crystal, space group, case, theory, remark, "pairing energy (C_O^{2-} + Zr_Si^{0} ⇌ (C_O-Zr_Si)^{2-}, positive if bound) [eV]"
α-quartz SiO2, P3221, C on O's site next to Zr on Si's site, HSE06, C_O–Zr_Si(-2) has rearranged away from the named sites, 1.25